## BaNiO2 (Cmcm)
DFT (r2SCAN) results
nearest neighbours (Ni–O): 1.88 Å
nearest neighbours (Ba–O): 2.70 Å

## (100)-oriented C15H16AgN3O3S surface (P-1, triclinic), top layer H (out of CH3S), then half a plane of H, C, half a plane of H, CH2S (out of CH3S) and C, from the bulk band edges
r2SCAN+rVV10 results
ionization energy: 5.03 eV